Task: estimate the r2SCAN+U result for the hexagonal FeInO$_{3}$(10$\bar{1}$0) surface [P6$_{3}$/mmc, no. 194].
Answer: ionisation energy 5.8 eV

Task: estimate the r2SCAN+U result for LaMnHfO5 [Pbam].
Answer: volume per atom 13 Å³ per atom

Q: What does r2SCAN+rVV10 give for InTaS4 [P2/c]?
A: The density is 5.32 g/cm^3, the energy above the convex hull of competing phases is 72 meV/atom and the cohesive energy E$_{c}$ is 4.76 eV per atom.

Task: estimate the DFT (r2SCAN) result for LaCoSi [P4/nmm, no. 129].
Answer: density 6.19 g/cm^3, energy above the convex hull of competing phases -69 meV/atom, cohesive energy E$_{c}$ 5.08 eV per atom and density of states at the Fermi level 0.30 per eV per atom

Task: estimate the r2SCAN+U result for CdFe6In6SnO21 [P63/m].
Answer: site magnetic moment (max.) 3.88 Bohr magnetons, μ_0M_s 0.00 T and energy by which FM order is favored over the best competing order -162 meV per magnetic atom

Task: estimate the r2SCAN+rVV10 result for In$_{2}$CrTe$_{6}$ [C2/m, no. 12].
Answer: site magnetic moment (max.) 3.53 Bohr magnetons, μ_0M_s 0.16 T, Fermi-level spin polarization magnitude 69 % and energy by which FM order is favored over the best competing order 18 meV per magnetic atom

Task: estimate the DFT (r2SCAN) result for CaBe$_{2}$P$_{2}$ [P$\bar{3}$m1, no. 164].
Answer: volume per atom 16 Å³ per atom

Q: What does r2SCAN+rVV10 give for BaMnCuAsTe [P4/nmm, no. 129]?
A: The density is 6.30 g/cm^3, the energy above the convex hull of competing phases is 124 meV/atom and the cohesive energy E$_{c}$ is 3.98 eV per atom.